Simulation summary

| crystal | space group | theory | enthalpy of formation [eV/atom] |
|---|---|---|---|
| KAu3Te2 | C2/m | DFT-r2SCAN | -0.33 |